Compound; Space group; System; Functional; Remark; Result
Al8SbAs7; F-43m; Er on Al's site, an ordered alloy, on the 16e site with 4 As neighbours at a mean 2.48 Å, with the pure elements as reservoirs; HSE06; "the guest's 4f shell is frozen; not checked against measurements"; "defect formation energy E^f for a mid-gap Fermi level -0.50 eV; stable charge state q at midgap EF 0.00 e; formation energy (charge 0, Fermi level at VBM) -0.50 eV"
non-crystalline HfF4; -; reaction Hf(OCH3)3* + F* → Hf vacancy + HfF(OCH3)3(g) at a top Hf atom (originally bonded to 6 F), surface area of 1.39 nm² per cell; r2SCAN+rVV10; "not checked against measurements; one site of one small amorphous model"; E_des(etch product) 3.91 eV
monoclinic Ga2O3; -; H-Ca pair (H_i–Ca_Ga), charge +1, spin 1/2, on the Ga site with 6 O at a mean 2.00 Å, about C1 symmetry, nucleus: O with 3 Ga at 1.86 to 1.95 Å, 2.77 Å from the atom with the most spin; r2SCAN on HSE06 geometries; -; "¹⁷O CQ 6.16 MHz; integrated spin magnetization in the atom's Voronoi volume 0.056 electrons"
non-crystalline In-Zn oxide of metal composition In:Zn = 2:1; -; "In atom (bonded to 5 O; 2.98 Å from the defect) at interstitial H (charge -1; as H on metal; nearest metals In at 1.8 Å, Zn at 2.2 Å, Zn at 2.5 Å, In at 2.7 Å and In at 3.0 Å)"; r2SCAN; "not checked against measurements; a learned potential made the glass; usually not the lowest form at this charge; includes a lasting rearrangement of the glass; without the cell's charged background, about 0.2 eV higher per unit of positive charge; with the core hole its sign may differ"; "initial-state In 1s core-level binding energy shift relative to the In average in the defect-free film -0.17 eV; In 1s BE shift (initial state only, same atom, defective minus pristine) -0.12 eV"
gas-phase reaction Pt(OAc)2 → Pt(OAc) + OAc; -; -; a collision-limit estimate on CCSD(T)//PBE0-D3(BJ); "not checked against measurements; the program warned about an electronic state"; "maximum possible log10 k∞ at 200 °C, k∞ in s⁻¹ -31.1; maximum possible log10 k∞ at 300 °C, k∞ in s⁻¹ -22.0; maximum possible log10 k∞ at 400 °C, k∞ in s⁻¹ -15.6"
missing O atom at the (010) 180° domain wall of ferroelectric orthorhombic Hf0.5Zr0.5O2 (space group Pca2₁); -; with the tetragonal pattern kept and the polar layers in register, cations ordered in planes that alternate along c, at -1% biaxial strain across the polar axis, charge 0, defect at (0.25, 0.75, 0.25) of the non-polar parent's cell, 3-fold O site, one defect per 53 Å² of wall, wall moving with oxygen staying in its cation tetrahedron; r2SCAN+rVV10; not checked against measurements; clean-wall barrier for an equal wall area 0.097 eV
gaseous Pt(acac)2; -; name: bis(acetylacetonato)platinum; G0W0@ωB97X-D3(BJ)//ωB97X-D3(BJ); not checked against measurements; "vertical ionization energy from occupied level 25 (counted from the HOMO, degenerate levels as one) 18.5 eV; vertical ionization energy from occupied level 26 (counted from the HOMO, degenerate levels as one) 19.3 eV; vertical ionization energy from occupied level 27 (counted from the HOMO, degenerate levels as one) 22.6 eV; vertical ionization energy from occupied level 28 (counted from the HOMO, degenerate levels as one) 23.9 eV; vertical ionization energy from occupied level 29 (counted from the HOMO, degenerate levels as one) 24.6 eV; vertical ionization energy from occupied level 30 (counted from the HOMO, degenerate levels as one) 31.6 eV"
reaction [Fe(H2O)6]³⁺ + C7H5O2⁻ ⇌ [Fe(C7H5O2)(H2O)5]²⁺ + H2O in aqueous solution; -; ligand, in any protonation state: benzoate; r2SCAN-D4/SMD//B3LYP-D4 with no outer waters; "the same calculation in ωB97M-V/SMD missed its lab check; the method's mean absolute error on like measurements is 10.1 log units"; log₁₀ K_bind (25 °C) 16.8
β-Si3N4(0001) with F and NH coverages of 6.0 and 6.0 nm⁻², respectively; -; ligand transfer F* + Hacac → acac* + HF, which hands acac to a top Si atom (originally bonded to 3 N and 1 F), surface area of 1.50 nm² per cell; r2SCAN+rVV10; -; "Bader charge on the reacting Si atom in the transition state 3.25 e; Bader charge on the reacting F atom in the transition state -0.80 e; Bader charge on the reacting H atom in the transition state 0.69 e"
non-crystalline Ga-Zn oxide of metal composition Ga:Zn = 5:1; -; "Ga atom (bonded to 4 O; to 5 O without the defect; 3.63 Å from the defect) at an O vacancy holding one H (charge +1; as H on metal; the missing O was bonded to 3 Ga and 1 Zn; nearest metals Ga at 1.7 Å, Ga at 2.1 Å, Ga at 2.3 Å, Zn at 2.8 Å and Ga at 3.5 Å)"; LAK on r2SCAN geometries; "such values missed their lab check; a learned potential made the glass"; C_Q (e²qQ/h) of ⁷¹Ga -24.0 MHz
reaction Ir(MeCp)(chd)* + O* → Ir(cyclo[CH2CHCHCHCHCH])(MeCp)* + OH* on Ir(211) precovered with 7.7 O per nm²; -; 1.82 nm² cell, chd: 1,3-cyclohexadiene; RPBE//rev-vdW-DF2; "the barrier may be far too high, as the path may not begin at the reactant's lowest pose; it binds differently on the clean surface; the clean surface's cell may differ in width"; transition-state energy relative to that on the clean surface, both referenced to the gas phase 4.62 eV
gaseous Ge(CH2Ph)Cl3; -; name: (benzyl)trichlorogermane; binary-encounter-Bethe (BEB) theory on G0W0 levels//ωB97X-D3(BJ); not checked against measurements; "total ionization cross section at an incident electron energy of 10 eV 0.231 Å²; total ionization cross section at an incident electron energy of 12 eV 1.01 Å²; total ionization cross section at an incident electron energy of 15 eV 4.42 Å²; total ionization cross section at an incident electron energy of 20 eV 11.3 Å²; total ionization cross section at an incident electron energy of 30 eV 20.9 Å²; total ionization cross section at an incident electron energy of 50 eV 28.4 Å²"
short-circuited Ru(0001)/wurtzite Al0.67Sc0.33N(0001)/Ru(0001) capacitor; -; 8 cation planes thick, ordered alloy with zigzag chains of the rarer cation, hcp Ru strained to fit the film, abrupt single-domain model, with 1 N added for each outermost cation at its top interface, polarized away from the top interface; PBEsol with a finer k-mesh on r2SCAN+rVV10 geometries; the same calculation in HSE06 missed its lab check; "electron barrier height for polarization directed away from the interface 2.06 eV; n-type SBH (polarization into the interface) 1.29 eV; p-type SBH (polarization away from the interface) 0.55 eV; φBp at the interface where P points from the film into the electrode 1.32 eV"
α-cristobalite SiO2(101) with 4.9 single silanols per nm²; -; "reaction O-MoCl4* + H2O2 → O-MoCl3(OOH)* + HCl (co-reactant's ligand exchange; following O-H* + MoCl5 → O-MoCl4* + HCl; the grafted Mo is bonded to one O of the surface), 1.63 nm² cell"; transition-state theory on HSE06-D3(BJ)//r2SCAN+rVV10; "r2SCAN+rVV10 missed its lab check on barriers; a lower path may exist; the products lie above the transition state; the saddle may be that of another motion"; "log₁₀ of the first-order rate constant for reaction from the adsorbed state, in s⁻¹, at 300 °C 6.3; log₁₀ of the first-order rate constant for reaction from the adsorbed state, in s⁻¹, at 400 °C 7.4"
the aqueous cleavage of the Zr-O bond of Zr(OSiH3)2(OH)-OSiH3 (a cluster model of a silicate of Zr) by water; -; 3 further explicit waters, in pure water, hydrolysis; ωB97M-V/SMD//B3LYP-D4; "this method missed its lab check; the change with temperature is unreliable; the metal has fewer neighbors than in many solids, so may react far more easily than its film; the metal may hold too few waters; ωB97M-V's barriers on metals are below measured ones; forms with a further bridge, which can be much lower, were left out"; "Δ‡G at 80 °C (greatest increase from the reactants or any preceding local minimum) 53.1 kJ/mol; log10(k_Eyring/s⁻¹) per bond at 80 °C in pure water 5.0; Δ‡G at 160 °C (greatest increase from the reactants or any preceding local minimum) 54.7 kJ/mol; log10(k_Eyring/s⁻¹) per bond at 160 °C in pure water 6.4"
the reaction Rh(acac)(cod)* → Rh(CH3C(O)CHC(CH2)O)(cod)* + H* on Rh(100); -; acac: acetylacetonate, cod: 1,5-cyclooctadiene; optB88-vdW//rev-vdW-DF2; the same calculation in rev-vdW-DF2 missed its lab check; "barrier height from the adsorbed reactant to the transition state 0.64 eV; transition-state energy referenced to the vapour-phase reactant -2.59 eV"